{"compound": "Li2Sr4Al2Ta2ON8", "space_group": "P2_1/c, #14", "method": "r2SCAN", "electron effective mass at 13° from the normal to the ab plane [mₑ]": 0.41, "me* at 13° from a [mₑ]": 0.56, "electron effective mass me* along the b direction [mₑ]": 0.57}
{"compound": "sodium nickel uranium sulfide (NaNiUS3)", "space_group": "Cmcm, #63", "method": "r2SCAN", "average Bader volume per Na atom [Å3]": 9.9, "average Bader volume per Ni atom [Å3]": 12.7, "average Bader volume per U atom [Å3]": 18.8, "average Bader volume per S atom [Å3]": 27.8}
{"compound": "barium tin sulfide (Ba5SnS6)", "space_group": "C2/m, #12", "method": "r2SCAN+rVV10", "K0 [GPa]": 48}
{"compound": "AgTlAt2", "space_group": "I4/mcm, #140", "method": "r2SCAN+rVV10", "average Bader volume per Ag atom [Å3]": 23.9, "average Bader volume per Tl atom [Å3]": 30.7, "average Bader volume per At atom [Å3]": 42.6}
{"compound": "Cs2PbS2", "space_group": "P21/c", "method": "r2SCAN+SOC", "hole-band spin splitting [meV]": 0.00, "VB spin-splitting coefficient α [eV Å]": 0.00, "CB spin splitting [meV]": 0.00, "k-linear conduction-band spin-splitting coefficient [eV Å]": 0.00}
{"compound": "cesium copper chromium fluoride (Cs2Cu3CrF12)", "space_group": "R-3m, #166", "method": "r2SCAN+U", "saturation magnetisation μ_0M_s [T]": 0.041}
{"compound": "GaSeCl", "space_group": "Pmn2_1, #31", "method": "r2SCAN", "non-SOC r2SCAN band gap [eV]": 3.27}
{"compound": "intermetallic TiMn3", "space_group": "C2/m, #12", "method": "r2SCAN", "E_f [eV per atom]": 0.0}
{"compound": "intermetallic Hf3TaNi12", "space_group": "P4/mmm, #123", "method": "r2SCAN", "intraband plasma frequency [eV]": 2.08, "vF,rms [×10⁵ m/s]": 1.63, "ρ0 × λ [×10⁻¹⁶ Ω m²]": 24.7, "ħω_p,min [eV]": 1.53, "max. plasma freq. [eV]": 2.30, "resistivity–mean free path product along the best axis [×10⁻¹⁶ Ω m²]": 19.9}
{"compound": "indium molybdenum oxide (InMoO4)", "space_group": "C2/c, #15", "method": "r2SCAN+U", "nearest-neighbour Mo–O distance [angstrom]": 1.86, "nearest-neighbour In–O distance [angstrom]": 2.16}
{"compound": "intermetallic TiNbIrPt", "space_group": "Pmmm, #47", "method": "r2SCAN", "number of 3d electrons per titanium atom in filled states": 2.8, "occupied Ti 3d band center relative to the Fermi level [eV]": -2.00, "number of 4d electrons per niobium atom in filled states": 4.3, "occupied Nb 4d band center relative to the Fermi level [eV]": -2.75, "number of 5d electrons per iridium atom in filled states": 7.9, "occupied Ir 5d band center relative to the Fermi level [eV]": -3.28}
{"compound": "nickel palladium selenide (NiPd3Se8)", "space_group": "C2/m, #12", "method": "r2SCAN+rVV10", "average QTAIM charge of Ni [e]": 0.49, "average QTAIM charge of Pd [e]": 0.27, "average QTAIM charge of Se [e]": -0.16}